DFT results

baddeleyite (zirconium(IV) oxide), Au<sub>Zr</sub>, net magnetization 0 μB (q = +1), 1 μB (q = 0) by DFT-r2SCAN (remark: one charge is never the lowest (negative U); such values missed their lab check) => structural relaxation energy of the q = 0 state from the atomic positions of the q = +1 state 2.75 eV
wurtzite gallium mononitride (space group P6<sub>3</sub>mc, No. 186), Be<sub>Ga</sub>–Zn<sub>Ga</sub> pair, net magnetization 0 μB (q = 0), 1 μB (q = -1) by DD-r2SCAN (remark: one charge is never the lowest (negative U); such values missed their lab check) => structural relaxation energy of the q = -1 state from the atomic positions of the q = 0 state 3.57 eV
4H-carborundum (space group P6<sub>3</sub>mc, No. 186), Si<sub>C</sub>–F<sub>i</sub> pair, C site with quasi-cubic stacking, spin magnetic moments of 1 μB in the +2 charge state and 0 μB in the +1 charge state, with the +2 state in a metastable atomic configuration by DD-r2SCAN (remark: one charge is never the lowest (negative U); such values missed their lab check) => structural relaxation energy of the q = +2 state from the atomic positions of the q = +1 state 0.36 eV, mean number of phonons emitted (Huang–Rhys factor) on relaxing in charge state +2 from the charge +1 geometry 7.9, effective mode energy in charge state +2, one-dimensional +2/+1 configuration coordinate 38 meV, structural relaxation energy of the q = +1 state from the atomic positions of the q = +2 state 0.42 eV, mean number of phonons emitted (Huang–Rhys factor) on relaxing in charge state +1 from the charge +2 geometry 8.6, effective mode energy in charge state +1, one-dimensional +2/+1 configuration coordinate 41 meV
tetragonal germanium(IV) oxide, Hg<sub>Ge</sub>, net magnetization 2 μB (q = 0), 1 μB (q = -1) by DD-r2SCAN (remark: such values missed their lab check) => structural relaxation energy of the q = 0 state from the atomic positions of the q = -1 state 0.85 eV, mean number of phonons emitted (Huang–Rhys factor) on relaxing in charge state 0 from the charge -1 geometry 12, effective mode energy in charge state 0, one-dimensional 0/-1 configuration coordinate 63 meV, structural relaxation energy of the q = -1 state from the atomic positions of the q = 0 state 0.91 eV, mean number of phonons emitted (Huang–Rhys factor) on relaxing in charge state -1 from the charge 0 geometry 12, effective mode energy in charge state -1, one-dimensional 0/-1 configuration coordinate 67 meV